Simulation summary

SiOSe (space group Cmc2_1)
functional: r²SCAN, of the electrons alone
birefringence: 0.514
refractive index: 1.972

K2PtAs2 (space group Cmcm)
functional: HSE06 with spin-orbit coupling
calculated band gap: 1.0 eV

NaLiBeF4 (space group R-3)
functional: r²SCAN
density: 2.29 g/cm³
energy above competing phases: 21 meV/atom
cohesive energy: 4.70 eV/atom

KSbP2Se6 (space group P2_1), start: r²SCAN
functional: GW (G₀W₀@r²SCAN)
calculated band gap: 3.0 eV

Ca(ClO2)2 (space group C2/m)
functional: r²SCAN+rVV10
density: 2.58 g/cm³
energy above competing phases: 321 meV/atom
cohesive energy: 3.24 eV/atom
experiment: Ca(ClO2)2 (phase not stated): density 2.71 g/cm³ (298 K)

PdBr2 (space group Pnnm)
functional: r²SCAN+rVV10
formation energy: -0.4 eV/atom
experiment: formation enthalpy -104 kJ/mol (PdCl2 type)

LaAcAl2O6 (space group P4/mmm)
functional: r²SCAN
volume: 11 Å³/atom

chalcopyrite CuGaSe2 (space group I-42d)
functional: DD-r²SCANH with spin-orbit coupling
excess of the least direct gap over the band gap by DD-r2SCANH: 0.00 eV

KCd2 (space group Imma)
functional: PBEsol with the coupling to phonons
Sommerfeld coefficient γ: 6.05 mJ/(mol K²)

CaSn2 (space group Imma)
functional: r²SCAN
calculated band gap: 0.0 eV

MgPdCuSi (space group F-43m)
functional: r²SCAN
density: 6.68 g/cm³
cohesive energy: 3.93 eV/atom
states at Fermi level: 0.245 per eV per atom

Ca2Rh3Ir (space group R-3m)
functional: r²SCAN+rVV10
remark: the magnetic order is undecided
magnetic moment: 0.1 μB/atom

CsBrCl2 (space group Pnma)
functional: r²SCAN+rVV10
volume: 34 Å³/atom

GeSiSbP3 (space group Pnma), temperature: 300, bands: hse06, carriers: holes, doping: 19
functional: strained cells' stresses (r²SCAN+rVV10)
longitudinal modulus, as AMSET was given it: 61 GPa

Ca5Tl4F2 (space group I4/mmm)
functional: r²SCAN+rVV10
magnetic moment: 0.0 μB/atom

ordered TiSb0.5P0.5 (space group P6_3/mmc)
functional: r²SCAN
formation energy: -1.0 eV/atom

LiCaCd (space group Pnma), wavelength: 350, thickness: 10
functional: PBEsol, from the optical spectrum
plasma energy of the free electrons: 4.33 eV

TlScO2 (space group Pmmn)
functional: r²SCAN
density: 6.98 g/cm³

ThSn2O4 (space group I4/mmm)
functional: HSE06
calculated band gap: 2.1 eV

Fe6CN2 (space group C2/m)
functional: r²SCAN
formation energy: 0.1 eV/atom

Lu2BiSbO6 (space group R3)
functional: r²SCAN+D4
density: 8.00 g/cm³
energy above competing phases: 121 meV/atom

ScCrSe2S (space group P-1)
functional: r²SCAN
largest atomic moment: 2.84 μB
magnetisation: 0.33 T
lead of parallel spins over the best other order: 7.1 meV per magnetic atom

Ti2GaN (space group P63/mmc)
functional: r²SCAN
formation energy: -1.3 eV/atom

GaAlI2Cl2 (space group Fmm2)
functional: r²SCAN+D4
density: 3.34 g/cm³
energy above competing phases: 52 meV/atom